DFT results

Formula, System, Theory, Remark, Lower bound on the orders of magnitude by which uptake is faster on Ru(0001) than on SiOCH at 150 °C, Upper limit of log10 of the uptake rate on Ru(0001) over that on SiOCH at 150 °C
"bare Ru(0001) versus methylated amorphous SiO2 (a model of SiOCH), with 2.8 Si-CH3 and 1.4 OH per nm²", "initial uptake of bis(ethylcyclopentadienyl)ruthenium after the inhibitor 1-hexyne (100 Pa; a full layer wherever it stays), precursor at 10 Pa", transition-state theory on rev-vdW-DF2//r2SCAN+rVV10 (no better than guessing on published processes), "this method missed its lab check on sticking probabilities; first steps on ideal surfaces, not a film's selectivity; one patch of a glass that a learned potential made; the limits are for a further step that takes 1 s or no time; the slab may have a lower form; this approach missed its lab check on selectivity; uptake on Ru(0001) is rough; uptake on SiOCH may be too high", -44.8, -41.9